Within PBEsol + Landauer transport, the Σ3 (112) twin boundary in B20 CoSi (remark: the same calculation in r2SCAN missed its lab check on pure metals' clean boundaries; sensitive to the cell, as the crystal has few channels; its magnetic state is unsure) is found to have a RA product of 20.8 fΩ m², a mean electron reflectance of 61.3 % and a Landauer conductance per unit cross-sectional area of 0.02949 ×10¹⁵ S/m².

Within r2SCAN+rVV10, the band of the rock of CH3 bonded to Si (mixed with the antisymmetric Si-C stretch of CH3 bonded to Si; the 2nd highest in wavenumber of 3 such; 2 modes per cell) at the reacting site after the step Si-H* + SiMe3(NMe2) → Si-SiMe3* + HNMe2 on (2×1)-reconstructed Si₀.₅Ge₀.₅(100) surface with each dimer atom capped by a single H (A_cell = 1.2 nm²) (remark: one random arrangement of the alloy; the product may have lower forms) is found to have a weight of the assigned motion in the band of 62 %.